According to GGA-PBEsol, Na4 S1 Se1 in P4/mmm has an ω_max(Γ) of the simulation cell of 241.5 cm⁻¹ and an energy of mixing ΔE_mix (reference states: Na2S and Na2Se, both in space group Fm-3m) of 4.130 meV atom⁻¹.

At the HSE level, Hg2 Mg3 S6 Zn1 in Cm shows an ω_max(Γ) of the simulation cell of 361.1 cm⁻¹ and an energy of mixing ΔE_mix (reference states: HgZn2S3 and HgMg2S3, both in space group R3m) of 2.908 meV atom⁻¹.

At the rVV10 level, S3 Se1 Sn4 in Cm shows an ω_max(Γ) of the simulation cell of 227.0 cm⁻¹ and an energy of mixing ΔE_mix (reference states: SnS and SnSe, both in space group P21/m) of 4.431 meV atom⁻¹.

According to r²SCAN, In1 K1 O6 Si2 in C2/c has an ω_max(Γ) of the simulation cell of 1028 cm⁻¹.

According to PET-OMAD-S (machine-learned potential), Ba1 Pd1 Si1 Zn1 in R3m has an ω_max(Γ) of the simulation cell of 321.6 cm⁻¹.

At the PET-OMat-S (machine-learned potential) level, Co2 Pd1 Pt1 in Cmmm shows an ω_max(Γ) of the simulation cell of 242.6 cm⁻¹.

At the PET-MAD-S 1.6 (machine-learned potential) level, RaMg2Se3 in Immm shows an ω_max(Γ) of the simulation cell of 294.6 cm⁻¹.

At the r²SCAN level, potassium thiogallate in C2/c shows an ω_max(Γ) of the simulation cell of 391.0 cm⁻¹.

At the SevenNet-l3i5 (machine-learned potential) level, scheelite lutetium niobate shows an ω_max(Γ) of the simulation cell of 759.0 cm⁻¹.

At the LDA level, Li2MgCdSb2 in P-4m2 shows an ω_max(Γ) of the simulation cell of 328.0 cm⁻¹.

According to MACE-MPA-0 (machine-learned potential), Mo2 Ru1 in Fd-3m has an ω_max(Γ) of the simulation cell of 215.0 cm⁻¹.

At the SevenNet-l3i5+D3(BJ) (machine-learned potential) level, tetragonal bismuth oxybromide in P4/nmm shows an ω_max(Γ) of the simulation cell of 486.0 cm⁻¹.

At the HSE level, rutile titanium dioxide shows an ω_max(Γ) of the simulation cell of 828.8 cm⁻¹.

At the SevenNet-l3i5 (machine-learned potential) level, Ce1 Pd2 Sb2 Zr1 in C2/m (+1.5% [11-20] uniaxial strain) shows an ω_max(Γ) of the simulation cell of 169.2 cm⁻¹, an elastic strain energy of 1.432 meV atom⁻¹ and a uniaxial normal stress (compression negative) of 1.381 GPa.

At the GFN1-xTB (tight binding) level, Al1 As1 Ga2 In1 P3 in Cm shows an ω_max(Γ) of the simulation cell of 417.7 cm⁻¹ and an energy of mixing ΔE_mix (reference states: In2Ga2P3As and Al2Ga2P3As, both in space group Fmm2) of -72.11 meV atom⁻¹.

At the SOGGA11 level, ZnTlInSnP4 in I-4 shows an ω_max(Γ) of the simulation cell of 326.3 cm⁻¹ and an energy of mixing ΔE_mix (reference states: ZnIn2SnP4 and ZnTl2SnP4, both in space group I-42m) of 0.768 meV atom⁻¹.

According to MACE-MPA-0 (machine-learned potential), Cd2 Ru1 Ti3 in P4/mmm (remark: doubtful: it relaxed to a cell whose proportions differ from the given one's by over 8%) has an ω_max(Γ) of the simulation cell of 242.5 cm⁻¹.

According to r²SCAN, wurtzite MgS in P63mc has an ω_max(Γ) of the simulation cell of 347.8 cm⁻¹.

At the HSE level, cadmium selenide in Fm-3m shows an ω_max(Γ) of the simulation cell of 152.6 cm⁻¹.

At the r²SCAN+rVV10 level, tin arsenide in C2/m shows an ω_max(Γ) of the simulation cell of 232.2 cm⁻¹.

At the AM05 level, S2 Sc2 Se2 Sn1 in Cm shows an ω_max(Γ) of the simulation cell of 316.1 cm⁻¹.

At the MACE-MPA-0+D3(BJ) (machine-learned potential) level, Mg3NiO4 in Pm-3m (-3% uniaxial strain along [110]) shows an ω_max(Γ) of the simulation cell of 555.4 cm⁻¹, an elastic strain energy of 7.707 meV atom⁻¹ and a uniaxial normal stress (compression negative) of -9.034 GPa.

At the r²SCAN level, gallium arsenide shows an ω_max(Γ) of the simulation cell of 265.1 cm⁻¹.

According to r²SCAN, C1 K3 N4 Na1 Si1 in Cm has an ω_max(Γ) of the simulation cell of 1971 cm⁻¹.